Ti₂AuIn (P4/mmm, No. 123) / r2SCAN meta-GGA / Ti 3d orbital occupancy per atom: 2.9 / centre of gravity of the occupied Ti 3d states with respect to the Fermi energy: -1.50 eV / Au 5d orbital occupancy per atom: 9.5 / centre of gravity of the occupied Au 5d states with respect to the Fermi energy: -5.17 eV / In 5s orbital occupancy per atom: 1.3 / centre of gravity of the occupied In 5s states with respect to the Fermi energy: -6.30 eV
Zr3Rh2PdZnIn2 (Amm2) / r2SCAN meta-GGA / Zr 4d orbital occupancy per atom: 3.0 / centre of gravity of the occupied Zr 4d states with respect to the Fermi energy: -2.24 eV / Rh 4d orbital occupancy per atom: 8.3 / centre of gravity of the occupied Rh 4d states with respect to the Fermi energy: -2.79 eV / Pd 4d orbital occupancy per atom: 9.3 / centre of gravity of the occupied Pd 4d states with respect to the Fermi energy: -3.57 eV